Simulation summary

orthorhombic Co2La3O7 in Imm2, No. 44 | r2SCAN+U (remark: the magnetic order is undecided) | net magnetization 0.42 Bohr magnetons per atom
monoclinic BaO3Si in P21, No. 4 | PBE0 | net magnetization 0.00 Bohr magnetons per atom